{"compound": "CH₃NC(CH₃)NCH₂* + O* → CH₃NC(CH₃)NCH* + OH* on Ru(0001)", "method": "rev-vdW-DF2", "C-H bond length in the transition state (breaking bond) [Å]": 1.51, "H–O distance in the transition state, forming bond [Å]": 1.27, "modulus of the imaginary harmonic frequency of the transition structure on a rigid slab [cm^-1]": 1573, "net QTAIM charge on the adsorbate in the transition state [e]": -1.22, "E_ZPE(TS) − E_ZPE(IS) [eV]": -0.17}